Computed values

formula & symmetry & case & method & remark & result \\
\hline
Sc4CB & P2/m & on the lattice of Sc4CN & DFT-r2SCAN & - & mean NN distance 2.231 angstrom; average distance from the B site to its 6 nearest neighbors 2.318 angstrom \\
ordered CdSnS0.5Se1.5 & Pmm2 & on the lattice of Pb2Sn2SSe3 & DFT-r2SCAN & - & mean NN distance 2.757 angstrom; average distance from the Cd site to its 6 nearest neighbors 2.948 angstrom \\
CaSn2Se3 & Immm & +0.75% shear strain between [001] and [010] & DFT-r2SCAN & doubtful: the cell may not be fully relaxed & mean NN distance 2.986 angstrom; min. Se–1NN distance 2.977 angstrom; d_max from Se to its first coordination shell 3.052 angstrom \\
BaLaAu2As2 & P-3m1 & on the lattice of BaLaNi2As2 & DFT-r2SCAN & - & mean NN distance 2.667 angstrom; average distance from the Au site to its 3 nearest neighbors 2.423 angstrom \\
InGa4P5 & R3m & on the lattice of InGa4As5 & DFT-r2SCAN & - & mean NN distance 2.461 angstrom; average distance from the P site to its 4 nearest neighbors 2.495 angstrom \\
La2AsTe & P4/mmm & on the lattice of La2AsSe & DFT-r2SCAN & - & mean NN distance 3.069 angstrom; average distance from the Te site to its 6 nearest neighbors 3.074 angstrom \\
SrMo2Si2C & P4/mmm & +3.6% shear strain between [100] and [001] & DFT-r2SCAN & - & mean NN distance 2.360 angstrom; min. Si–1NN distance 2.523 angstrom; d_max from Si to its first coordination shell 2.637 angstrom \\
SnPbZn2SeTe3 & Pm & on the lattice of SnPbCd2SeTe3 & DFT-HSE06 & - & mean NN distance 2.757 angstrom; average distance from the Zn site to its 4 nearest neighbors 2.703 angstrom \\
Sr2LaNbO6 & R-3 & on the lattice of Ba2LaNbO6 & DFT-r2SCAN & - & mean NN distance 2.176 angstrom; average distance from the Sr site to its 9 nearest neighbors 2.914 angstrom \\
MgPb3SnSe5 & R3m & on the lattice of MgPb3SnS5 & DFT-r2SCAN & - & mean NN distance 2.867 angstrom; average distance from the Se site to its 6 nearest neighbors 2.905 angstrom \\
Sc6Ga2C & Fm-3m & on the lattice of Sc6Ga2O & DFT-r2SCAN & - & mean NN distance 2.379 angstrom; average distance from the C site to its 6 nearest neighbors 2.174 angstrom \\
TiNbCu2 & P4/mmm & on the lattice of TiNbZn2 & DFT-r2SCAN & - & mean NN distance 2.788 angstrom; average distance from the Cu site to its 12 nearest neighbors 2.797 angstrom \\
Ti3NbCN3 & P4/mmm & on the lattice of Ti3HfCN3 & DFT-r2SCAN & - & mean NN distance 2.167 angstrom; average distance from the Nb site to its 6 nearest neighbors 2.174 angstrom \\
anti-ThCr2Si2-type La2BiO2 & - & +1.6% biaxial strain in the (001) plane, other dimensions held & DFT-r2SCAN & - & mean NN distance 2.665 angstrom; min. La–1NN distance 2.390 angstrom; d_max from La to its first coordination shell 2.390 angstrom \\
TiN & P-6m2 & on the lattice of MoN & DFT-r2SCAN & - & mean NN distance 2.179 angstrom; average distance from the Ti site to its 6 nearest neighbors 2.179 angstrom \\
TaRhCo & P6_3/mmc & +3% biaxial strain in the (0001) plane, other dimensions held & DFT-r2SCAN & - & mean NN distance 2.558 angstrom; min. Rh–1NN distance 2.643 angstrom; d_max from Rh to its first coordination shell 2.841 angstrom \\
La3CuGe3 & Imm2 & -3% biaxial strain in the (001) plane, other dimensions held & DFT-r2SCAN & - & mean NN distance 2.710 angstrom; min. Ge–1NN distance 2.351 angstrom; d_max from Ge to its first coordination shell 2.574 angstrom \\
Hf3TaN3 & R3m & on the lattice of Hf3ZrN3 & DFT-r2SCAN & - & mean NN distance 2.240 angstrom; average distance from the Ta site to its 6 nearest neighbors 2.216 angstrom \\
CrNi2 & Immm & on the lattice of MoNi2 & DFT-r2SCAN & - & mean NN distance 2.538 angstrom; average distance from the Cr site to its 12 nearest neighbors 2.571 angstrom \\
InGa3Al3P7 & R3m & on the lattice of InGa3Al3As7 & DFT-r2SCAN & - & mean NN distance 2.461 angstrom; average distance from the P site to its 4 nearest neighbors 2.485 angstrom \\
Sb2ScAlO6 & R3m & +1.5% shear strain between [1-100] and [0001] & DFT-r2SCAN & - & mean NN distance 1.954 angstrom; min. Sc–1NN distance 1.996 angstrom; d_max from Sc to its first coordination shell 2.283 angstrom \\
PdNiGe & P4/nmm & +1.5% biaxial strain in the (110) plane, other dimensions held & DFT-r2SCAN & - & mean NN distance 2.418 angstrom; min. Pd–1NN distance 2.494 angstrom; d_max from Pd to its first coordination shell 3.127 angstrom \\
SrPb5Te6 & C2/m & on the lattice of SrCa5Te6 & DFT-HSE06 & - & mean NN distance 3.200 angstrom; average distance from the Pb site to its 6 nearest neighbors 3.210 angstrom \\
hexagonal WSi2 & P6_222 & +2% biaxial strain in the (10-10) plane, other dimensions held & DFT-r2SCAN & - & mean NN distance 2.604 angstrom; min. W–1NN distance 2.613 angstrom; d_max from W to its first coordination shell 2.708 angstrom \\
MnSTe & F-43m & on the lattice of ReSTe & DFT-r2SCAN & - & mean NN distance 2.397 angstrom; average distance from the Mn site to its 3 nearest neighbors 2.189 angstrom \\
ordered Ge0.75Si0.25 & Pmma & +3% biaxial strain in the (010) plane, other dimensions held & DFT-r2SCAN & - & mean NN distance 2.460 angstrom; min. Si–1NN distance 2.442 angstrom; d_max from Si to its first coordination shell 2.473 angstrom \\
GaPSiSe & P3m1 & on the lattice of GaPSiS & r2SCAN+D3(BJ) & - & mean NN distance 2.325 angstrom; average distance from the Se site to its 3 nearest neighbors 2.392 angstrom \\
GaAlPBi & P3m1 & on the lattice of GaAlPSb & DFT-r2SCAN & - & mean NN distance 2.433 angstrom; average distance from the Bi site to its 4 nearest neighbors 2.628 angstrom \\
ZnGa2GeN4 & I-42m & +4.5% biaxial strain in the (001) plane, other dimensions held & DFT-r2SCAN & - & mean NN distance 1.961 angstrom; min. N–1NN distance 1.911 angstrom; d_max from N to its first coordination shell 2.114 angstrom \\
MgSiO3 & C2/m & +2.4% biaxial strain in the (001) plane, other dimensions held & DFT-r2SCAN & - & mean NN distance 1.708 angstrom; min. O–1NN distance 1.598 angstrom; d_max from O to its first coordination shell 1.717 angstrom \\
NbSi & Cmcm & on the lattice of ZrSi & DFT-r2SCAN & - & mean NN distance 2.606 angstrom; average distance from the Nb site to its 7 nearest neighbors 2.775 angstrom \\
ordered BaS0.5Se0.5 & R-3m & on the lattice of Pb2SSe & DFT-r2SCAN & - & mean NN distance 3.019 angstrom; average distance from the Ba site to its 6 nearest neighbors 3.038 angstrom \\